Simulation summary

Q: What does r2SCAN+rVV10 give for interstitial Cr (Crᵢ) in BiSbTe₃ [P2/m] (an ordered alloy)?
A: The closest chromium–tellurium distance, charge state +2 is 2.85 Å and the closest chromium–tellurium distance, charge state +1 is 2.88 Å.